| Crystal | Case | Theory | Remark | Result |
|---|---|---|---|---|
| amorphous SiO2 with 4.1 OH per nm² | reaction O-[C3H9Si]* + Ru(acac)2(CO)2 → O-Ru(acac)(CO)2* + [C3H9Si]acac (Ru(acac)2(CO)2 = bis(acetylacetonato)dicarbonylruthenium) at a full inhibitor layer of (dimethylamino)trimethylsilane (bound by SiMe3(NMe2) + H* → SiC3H9* + C2H7N; 2.8 per nm²), less one molecule per cell,, 1.45 nm² cell | r2SCAN+rVV10 | one patch of a glass that a learned potential made; the slab has a lower form | reacting Si-O distance at the transition state (shorter of two) 2.00 Å; d_long(Si-O) of the reacting pairs at the TS 2.43 Å; smallest of 3 reacting Ru–O interatomic distances at the saddle point 2.07 Å; longest reacting Ru–O distance at the TS (of 3) 2.10 Å |
| β-Si3N4(0001) with 6.0 OH/nm² and 6.0 NH/nm² | reaction O-[C3H9Si]* + MoO2Cl2 → O-MoOCl2(O[C3H9Si])* at a full inhibitor layer of (dimethylamino)trimethylsilane (bound by SiMe3(NMe2) + H* → SiC3H9* + C2H7N; 2.0 per nm²), less one molecule per cell,, 1.50 nm² cell | r2SCAN+rVV10 | an unconfirmed saddle; the slab has a lower form | reacting Si-O distance at the transition state (shorter of two) 1.92 Å; d_long(Si-O) of the reacting pairs at the TS 2.07 Å; TS bond length of the reacting Mo–O pair 2.16 Å |